formula; space group; case; functional; result
CdZn2Se3; Cc; -; DD-RSH-CAM with spin-orbit coupling; theoretical band gap 2.52 eV
tetragonal Zr2Ge; I4/mcm; (312) surface plane; r²SCAN; work function 3.77 eV
TmNi2Si2; I4/mmm; (103) surface; the study of adsorption in HSE06+D4 (starting from r2SCAN's structures); "adsorption energy of H by HSE06+D4 -0.58 eV; adsorption energy of CO by HSE06+D4 -1.46 eV; adsorption energy of H less that of CO by HSE06+D4 0.88 eV"
pyrite-type Ir3Te8; R-3; -; GGA-PBEsol; volume 23.9 Å³ per atom
rhombohedral OsV3Ta2; R-3m; (11-26) surface plane; r²SCAN; work function 3.97 eV
trigonal Zn4CaO5; P3m1; -; r²SCAN; net moment 0.00 μB per atom
ScZr2Ni; Cmcm; (130) surface, no spin; r²SCAN; surface energy 1.59 J/m²
tetragonal PdMoTi2; P4/mmm; -; r2SCAN+rVV10; surface energy of the lowest termination of the easiest face 2.19 J/m²